Simulation summary

Calculations on Ca₂PI (R3̄m) with r2SCAN+rVV10 yield an energy offset between the first and second valence bands of 0.00 eV.
With r2SCAN, we obtain for Fe₅Ir (Cmmm) a Fe-site μ_spin magnitude (incl. SOC) of 2.90 μB, an Ir-site μ_spin magnitude (incl. SOC) of 0.74 μB and a net μ_spin (SOC) of 14.53 μB per formula unit.
Calculations on Mg₃Rh₄Si (R3̄m) with r2SCAN yield a mean atomic volume of 13.9 Å³ per atom.
Calculations on Na₃Ca₃AlSb₄ (P6₃mc) with r2SCAN+rVV10 yield an effective hole mass parallel to the ab plane of 0.79 m_0 and a m*h,∥c of 0.16 m_0.
With r2SCAN, we obtain for FeRuRh₃ (P2₁/m) a worst-axis ρ0λ of 17.2 ×10⁻¹⁶ Ω m².
Calculations on La₅Y₃S₈ (R3̄m) with HSE06 yield a calculated bandgap of 0.00 eV.
With r2SCAN+rVV10, we obtain for C₁₂H₁₄CdN₄O₆ (P1̄) a nitrogen 2p occupation number per atom of 3.5, an occupied N 2p band centre relative to the VBM of -4.13 eV, a hydrogen 1s occupation number per atom of 0.6 and an occupied H 1s band centre relative to the VBM of -5.43 eV.
With r2SCAN, we obtain for Pt₄B₃ (C2/c) a ΔEf of -0.18 eV per atom.